| compound | space group | theory | remark | onset of direct absorption at 1 per μm [eV] | calculated onset above band gap [eV] | onset of direct absorption at 10 per μm [eV] | direct absorption at 589 nm [per μm] | efficiency of an ideal solar cell 0.5 μm thick by direct absorption [%] |
|---|---|---|---|---|---|---|---|---|
| Bi2HgF12 | P-1 | r2SCAN+rVV10 shifted to the HSE06 gap | - | 3.99 | 0.46 | 4.52 | 0.00 | 0.2 |
| Na2S2O3 | P21/c | r2SCAN shifted to the HSE06 gap | - | 5.80 | 0.12 | 6.15 | 0.00 | 0.0 |
| monoclinic Br6 Co1 Zr1 | C2/c | r2SCAN+U+rVV10 shifted to the HSE06 gap | - | 3.59 | 0.09 | 3.79 | 0.00 | 0.9 |
| orthorhombic O2 Zr1 | Pnma | r2SCAN shifted to the HSE06 gap | - | 6.19 | 0.38 | 6.33 | 0.00 | 0.0 |
| orthorhombic C1 O4 Pb2 | P2₁2₁2₁ | r2SCAN shifted to the HSE06 gap | - | 4.59 | 0.08 | 4.77 | 0.00 | 0.0 |
| monoclinic C2 Gd1 Li1 N4 | P2₁/m | r2SCAN shifted to the HSE06 gap | - | 4.48 | 0.17 | 4.62 | 0.00 | 0.0 |
| monoclinic C₁₂H₁₂Cl₂N₂Zn | P2₁/m | r2SCAN+rVV10 shifted to the HSE06 gap | - | 3.77 | 0.02 | 3.83 | 0.00 | 0.3 |
| triclinic C₆H₁₃N₁₅O₅ | P1̄ | r2SCAN+rVV10 shifted to the HSE06 gap | - | 3.94 | 0.03 | 3.94 | 0.00 | 0.0 |
| monoclinic Sm₂(C₄O₄)₃·4H₂O | P2₁/c | r2SCAN+rVV10 shifted to the HSE06 gap | 4f levels left out | 4.17 | 0.15 | 4.43 | 0.00 | 0.0 |
| triclinic C₆H₁₀Br₂HgN₂S₄ | P1̄ | r2SCAN+rVV10 shifted to the HSE06 gap | - | 3.99 | 0.02 | 4.10 | 0.00 | 0.0 |
| monoclinic Cs2 Se3 Si1 | C2/m | r2SCAN+rVV10 shifted to the HSE06 gap | - | 3.58 | 0.42 | 4.14 | 0.00 | 1.0 |
| orthorhombic Ba1 Cu1 F4 | Cmc2₁ | r2SCAN shifted to the HSE06 gap | - | 4.52 | 0.07 | 4.67 | 0.00 | 0.0 |